1. ordered La3PtSe1.5S0.5 (C2/m): r2SCAN+rVV10 wavelength of the dip in reflectivity 580 nm, R at the reflectance dip 15 %
2. MgNi3In2 (Cmmm): r2SCAN wavelength of the dip in reflectivity 410 nm, R at the reflectance dip 34 %
3. Mg14ZrSn (P-6m2): r2SCAN wavelength of the dip in reflectivity 550 nm, R at the reflectance dip 74 %
4. Y6PN2S2 (C2/m): r2SCAN wavelength of the dip in reflectivity 480 nm, R at the reflectance dip 21 %